| compound | case | method | remark | mean high-frequency relative permittivity |
|---|---|---|---|---|
| HfO₂, tetragonal, S.G. P42/nmc, 6.25% of cation sites occupied by Ti | clamped to the polar phase's (001) plane at -3% biaxial strain, in its own lowest orientation, one quasi-random Hf30Ti2O64 cell | DFT (LDA) | not checked against measurements; the tetragonal cell is distorted, and is tetragonal only on average | 5.26 |